gas-phase reaction IrF5 + H2 → IrHF4 + HF by r2SCAN-D4//PBE0-D3(BJ) (remark: not checked against measurements; oxidative addition wasn't searched) → activation enthalpy at 298 K (one step, from separated reactants) -11.8 kJ/mol
gas-phase reaction Mo(OiPr)4 → MoH(OiPr)3 + Me2CO by r2SCAN-D4//PBE0-D3(BJ) (remark: not checked against measurements; the saddle lies below the separated products; a ground state's spin is unsure) → activation enthalpy at 298 K (one step) 104.3 kJ/mol
gas-phase reaction Ru(CH2CHCH2)2(cod) → Ru(cyclo[CH2CH2CHCHCH2CHCHCH])(CH2CHCH2) + CH3CHCH2, cod: 1,5-cyclooctadiene by PBE0-D3(BJ) (remark: the same calculation in ωB97M-V missed its lab check on main-group barriers) → activation enthalpy at 298 K (one step) 240.3 kJ/mol, activation entropy at 298 K and 1 bar (one step) 8 J/(mol K)
the gas-phase reaction TiCp(OtBu)3 → TiCp(OH)(OtBu)2 + Me2C=CH2 by ωB97M-V//PBE0-D3(BJ) (remark: not checked against measurements) → activation enthalpy at 298 K (one step) 227.9 kJ/mol, Gibbs energy of activation at 298 K and 1 bar (one step) 226 kJ/mol, Gibbs energy of activation at 500 K and 1 bar (one step) 224 kJ/mol, Gibbs energy of activation at 700 K and 1 bar (one step) 221 kJ/mol
gas-phase reaction Co(iPr-amd)2 → Co(iPr-amd)(CH3) + CH3CH(CH3)NCNCH(CH3)CH3, iPr-amd: N,N'-diisopropylacetamidinate by ωB97M(2)//PBE0-D3(BJ) (remark: the same calculation in ωB97M-V missed its lab check on main-group barriers; the saddle lies below the separated products; a bond opens before this saddle, over an unknown barrier) → activation enthalpy at 298 K (one step) 234.7 kJ/mol
ligand-exchange pathway from SiHCl3 + AlH3 to SiH2Cl2 + AlH2Cl in the gas phase by PBE0-D3(BJ)//ωB97X-D3(BJ) (remark: not checked against measurements) → activation enthalpy at 298 K (from separated reactants, singlet path) -7.6 kJ/mol
the gas-phase reaction SiCl2(CH3)2 → SiCl(CH2)(CH3) + HCl by PBE0-D3(BJ) (remark: the same calculation in ωB97M-V missed its lab check on main-group barriers; the saddle lies below the separated products) → activation enthalpy at 298 K (one step) 312.1 kJ/mol, activation entropy at 298 K and 1 bar (one step) 18 J/(mol K)
the gas-phase reaction Ga(tBu)Cl2 → GaHCl2 + Me2C=CH2 by r2SCAN-D4//PBE0-D3(BJ) (remark: the same calculation in ωB97M-V missed its lab check) → activation enthalpy at 298 K (one step) 184.5 kJ/mol
the gas-phase reaction Ga(iPr)3 → GaH(iPr)2 + propene by ωB97M-V//PBE0-D3(BJ) (remark: this method missed its lab check) → activation enthalpy at 298 K (one step) 136.2 kJ/mol, Gibbs energy of activation at 298 K and 1 bar (one step) 139 kJ/mol, Gibbs energy of activation at 500 K and 1 bar (one step) 140 kJ/mol, Gibbs energy of activation at 700 K and 1 bar (one step) 141 kJ/mol
gas-phase silyl group transfer between SiH2Cl2 and SiHCl3 producing SiHCl2SiCl3 and H2 by CCSD(T)//ωB97X-D3(BJ) (remark: not checked against measurements) → activation enthalpy at 298 K (from separated reactants, singlet path) 288.4 kJ/mol
gas-phase oxidative addition of NH3 to Ir(CH2CHCH2)(CO)2 to form IrH(CH2CHCH2)(NH2)(CO)2 by r2SCAN-D4//ωB97X-D3(BJ) (remark: the same calculation in ωB97M-V missed its lab check on activation energies) → activation enthalpy at 298 K (from separated reactants, singlet path) 120.9 kJ/mol
the gas-phase reaction InH3 + HF → InH2F + H2 by CCSD(T)//PBE0-D3(BJ) (remark: not checked against measurements; the barrier from the reactants' complex may be much higher) → activation enthalpy at 298 K (one step, from separated reactants) 19.2 kJ/mol
gas-phase reaction ZnCl(NHtBu) → ZnCl(NH2) + Me2C=CH2 by ωB97M-V//PBE0-D3(BJ) (remark: not checked against measurements) → activation enthalpy at 298 K (one step) 279.8 kJ/mol, Gibbs energy of activation at 298 K and 1 bar (one step) 280 kJ/mol, Gibbs energy of activation at 500 K and 1 bar (one step) 281 kJ/mol, Gibbs energy of activation at 700 K and 1 bar (one step) 282 kJ/mol
gas-phase ligand substitution of TiF4 with SiH3N(CH3)2, giving Ti(N(CH3)2)F3 and releasing SiH3F by ωB97M-V//ωB97X-D3(BJ) (remark: not checked against measurements) → activation enthalpy at 298 K (from separated reactants, singlet path) -0.1 kJ/mol
the gas-phase reaction SiH3(vinyl) → SiH4 + C2H2 by PBE0-D3(BJ) (remark: not checked against measurements) → activation enthalpy at 298 K (one step) 383.8 kJ/mol, activation entropy at 298 K and 1 bar (one step) 10 J/(mol K)
ligand-exchange pathway from TiF4 + SiH2Cl2 to TiHF3 + SiHCl2F in the gas phase by r2SCAN-D4//ωB97X-D3(BJ) (remark: not checked against measurements) → activation enthalpy at 298 K (from separated reactants, singlet path) 84.0 kJ/mol
gas-phase reaction BH3 + H2O → BH2(OH) + H2 by ωB97M-V//PBE0-D3(BJ) (remark: not checked against measurements; the barrier from the reactants' complex may be much higher) → activation enthalpy at 298 K (one step, from separated reactants) 35.1 kJ/mol, Gibbs energy of activation at 298 K and 1 bar (one step, from separated reactants) 74 kJ/mol, Gibbs energy of activation at 500 K and 1 bar (one step, from separated reactants) 101 kJ/mol, Gibbs energy of activation at 700 K and 1 bar (one step, from separated reactants) 129 kJ/mol
the gas-phase reaction GeEt4 + HF → GeEt3F + C2H6 by PBE0-D3(BJ) (remark: not checked against measurements; the barrier from the reactants' complex may be much higher) → activation enthalpy at 298 K (one step, from separated reactants) 136.3 kJ/mol, activation entropy at 298 K and 1 bar (one step, from separated reactants) -136 J/(mol K)
gas-phase reaction Si(tBu)Cl3 → SiHCl3 + Me2C=CH2 by PBE0-D3(BJ) (remark: not checked against measurements) → activation enthalpy at 298 K (one step) 325.9 kJ/mol, activation entropy at 298 K and 1 bar (one step) 2 J/(mol K)
gas-phase reaction PtO2 → Pt + O2 by ωB97M(2)//PBE0-D3(BJ) (remark: the same calculation in ωB97M-V missed its lab check on main-group barriers; far from the other functionals) → activation enthalpy at 298 K (one step) 443.3 kJ/mol
gas-phase reaction Sc(Me-amd)3 → Sc(Me-amd)2(CH3) + CH3NCNCH3, Me-amd: N,N'-dimethylacetamidinate by rev-vdW-DF2//PBE0-D3(BJ) (remark: the same calculation in ωB97M-V missed its lab check on main-group barriers; the saddle lies below the separated products; a bond opens before this saddle, over an unknown barrier) → activation enthalpy at 298 K (one step) 222.1 kJ/mol
gas-phase reaction ZnH(tBu) → ZnH2 + Me2C=CH2 by PBE0-D3(BJ) (remark: not checked against measurements) → activation enthalpy at 298 K (one step) 181.1 kJ/mol, activation entropy at 298 K and 1 bar (one step) 7 J/(mol K)
gas-phase reaction Ti(C5Me5)H(OMe)2 → Ti(C5Me5)(OMe) + MeOH by CCSD(T)//PBE0-D3(BJ) (remark: not checked against measurements; the products need a change of spin) → activation enthalpy at 298 K (one step) 225.3 kJ/mol
gas-phase reaction HfCl3(OtBu) → HfCl3(OH) + Me2C=CH2 by ωB97M-V//PBE0-D3(BJ) in PySCF (remark: not checked against measurements) → activation enthalpy at 298 K (one step) 207.6 kJ/mol